DFT results

At the ωB97X-D3(BJ) level, gaseous CrO2Cl2⁺ (doublet, rearranged, cation of: dichlorodioxochromium) shows a shortest Cr–O interatomic distance of 1.498 Å and a shortest Cr–Cl interatomic distance of 2.047 Å.